DFT results

* bixbyite In2O3 [Ia-3], Mg on In's site next to Ti on In's site, charge +1, spin 1/2, on the In site with 6 O at a mean 2.18 Å and the In site with 6 O at a mean 2.19 Å, about C1 symmetry, nucleus: In with 6 O at 2.15 to 2.32 Å, 3.65 Å from the atom with the most spin: r2SCAN on HSE06 geometries (remark: a lower, rearranged state exists) quadrupolar coupling constant CQ of ¹¹⁵In 170 MHz, net spin within the atom's Voronoi cell -0.002 electrons